PBEsol predicts that orthorhombic FeMnNiPt (Pmmm) (-1.5% biaxial strain in the (010) plane) (remark: not the ground state) has a volume of 11.9 Å³ per atom.

PBEsol gives orthorhombic Ge₂O₆Sn (C222) an E_form of -1.48 eV atom⁻¹.

r2SCAN predicts that Fe2HfTiO6 (R3) (at 4.5 GPa) has a near-Fermi-level density of states (DOS, window half-width ≈ 0.2 eV) of 0.641 states/eV per atom, a spin polarization near the Fermi level of -41.61 % and a maximum atom-resolved spin moment of 2.292 μB.

PET-MAD-S 1.6+D3(BJ) (machine-learned potential) predicts that Ru4Ge3Si (R3) has a shear modulus (VRH average) of 71.44 GPa, an aggregate Young's modulus Y (VRH) of 186.3 GPa, a c11 of 271.0 GPa, a c12 of 110.8 GPa, a c13 of 92.16 GPa and a c33 of 293.7 GPa.

PBE predicts that Li2CO3 (P63/mmc) (remark: doubtful) has a hole effective mass (harmonic mean over directions) of 1.570 m0.

r2SCAN predicts that tetragonal Cu₈NiPt₃ (I4̄m2) (remark: doubtful: it includes the strain energy of another functional's geometry) has an E_form of -0.11 eV atom⁻¹.

r2SCAN predicts that tetragonal AsO₈PSc₂ (I4̄m2) (-0.75% biaxial strain in the (001) plane) has a volume of 11.0 Å³ per atom.

PBE gives tetragonal AgBrCl₃Li₃ (I4mm) (+2% uniaxial strain along [110]) (remark: doubtful) a largest Cl–ligand distance in the first coordination shell of 2.770 angstrom.

PBE gives orthorhombic Cd₈NdNi₂Tb (Cmmm) a volume of 21.7 Å³ per atom.

PET-OMAD-S (machine-learned potential) predicts that alpha-Bi₂Pd (started as C2/m) (remark: doubtful: it includes the strain energy of another functional's geometry) has an E_form of -0.27 eV atom⁻¹.

PBEsol predicts that α-boron suboxide (-1.6% uniaxial strain along [1-100]) has an energy relative to the unstrained structure of 3.364 meV atom⁻¹ and a σ (uniaxial, tension positive) of -9.006 GPa.

PET-OMat-S (machine-learned potential) gives SnSiGe2 (P3m1) (P3m1 order with 100% unlike pairs) a ΔE vs. P31m order of 7.842 meV atom⁻¹.

SCAN predicts that rhombohedral Al₂O₆PbZr (R32) (on the lattice of BaAl2ZrO6) has a calculated minimum direct band gap of 3.246 eV.

HSE06 predicts that TaNbAs2O10 (Pm) has a calculated electronic band gap of 1.63 eV.

PET-OMat-S (machine-learned potential) gives C14 Laves phase CaLi₂ a shear modulus (VRH average) of 3.86 GPa, an aggregate Young's modulus Y (VRH) of 10.55 GPa, a c11 of 19.29 GPa, a c12 of 11.60 GPa, a c13 of 8.53 GPa and a c33 of 20.97 GPa.

r2SCAN gives tetragonal ordered ZnSe₀.₅S₀.₅ (P4̄m2) a volume of 21.1 Å³ per atom.

PBE predicts that CdZn3S2Se2 (P3m1) (-1.2% biaxial strain in the (0001) plane) has a conduction-band effective mass of 0.11 m0.

GFN1-xTB (tight binding) predicts that ZrTi7N4 (Cm) (+2% biaxial strain in the (001) plane, other dimensions held) (remark: doubtful: it relaxed to a cell whose proportions differ from the given one's by over 8%) has an energy relative to the unstrained structure of 13.97 meV atom⁻¹ and a mean in-plane stress (negative in compression) of 7.914 GPa.

GFN1-xTB (tight binding) predicts that trigonal AlAsIn₂P₂ (P3m1) (at 1 GPa) has a volume of 24.2 Å³ per atom.

PBE gives CdZnSn2O6 (R3) (-1.5% biaxial strain in the (10-10) plane) (remark: doubtful) a hole effective mass (harmonic mean over directions) of 2.744 m0.

PBEsol predicts that monoclinic ordered Hf₀.₂₅Zr₀.₃₇₅Ti₀.₃₇₅N (P2/m) (-3% biaxial strain in the (001) plane) has a calculated electronic band gap of 0.00 eV.

r2SCAN gives monoclinic Ca₃FeO₉Ta₂ (C2) a net magnetization of 0.27 Bohr magnetons per atom.

PET-OMat-S (machine-learned potential) predicts that Ba2AsVO6 (P4/mmm) has a shear modulus (VRH average) of 88.93 GPa, an aggregate Young's modulus Y (VRH) of 217.0 GPa, a c11 of 244.9 GPa, a c12 of 93.25 GPa, a c13 of 71.03 GPa and a c33 of 209.1 GPa.

In the lab, BeO (P63mc) shows a band gap of 10.6 eV. GW (G0W0@LDA) predicts that wurtzite BeO (P63mc) has a calculated electronic band gap of 10.64 eV.